PBEsol on r2SCAN geometries run on Nb-for-Zr substitution in amorphous Cu50Zr50, averaged over sites (remark: not checked against measurements; a learned potential made the glass; only 1 site gave a value; sites were chosen for an easy hop of the host's atom) finished: dopant–vacancy pair binding energy, adjacent Zr vacancy, positive if attractive = -0.36 eV, hopping barrier to a neighbouring vacant Zr site = 0.47 eV
PBEsol on r2SCAN geometries run on Re-for-Zr substitution in amorphous Ni50Zr50, averaged over sites (remark: not checked against measurements; a learned potential made the glass; some hops differ from the host atom's; only 1 site gave a value; sites were chosen for an easy hop of the host's atom) finished: dopant–vacancy pair binding energy, adjacent Zr vacancy, positive if attractive = -0.14 eV